Compound; System; Theory; Remark; Bond length C-H [Å]; Bond length C-C [Å]; Height above the adsorbate-free surface's top heavy atom [Å]
amorphous SiO2 with 4.1 OH per nm²; "C atom (in C5H13O2Si; bonded to 3 H and C) of the adsorbed product of the step O-H* + Si(nPr)(OMe)3 → O-Si(nPr)(OMe)2* + MeOH, coverage 0.69 per nm²"; r²SCAN+rVV10; "one small patch, and a learned potential made the glass; the surface is metastable, as it has a lower form; the product may have lower forms"; 1.09; 1.52; 3.7